Computed values

PBEsol run on Ca2 Co5 Ge4 (space group C2/m, monoclinic) finished: mean distance from Ca to its 11 nearest neighbours = 3.127 Å